DFT results

formula & system & functional & remark & TS W···Cl distance (bond cleavage) [angstrom] & modulus of the imaginary harmonic frequency of the transition structure on a rigid slab [cm^-1] & net QTAIM charge on the adsorbate in the transition state [e] & ZPE(TS) − ZPE(reactant state) [eV] \\
\hline
WOCl$_4$* → WOCl$_3$* + Cl* step on Si-terminated t-WSi$_2$(112) at a CH$_3$ precoverage of 4.8 nm⁻² & 1.24 nm² cell & rev-vdW-DF2 & the surface itself rearranges; the layer rearranges into a higher form than its reference, and a lower one may exist; DFT didn't follow the whole path & 2.49 & 23 & -1.18 & -0.02 \\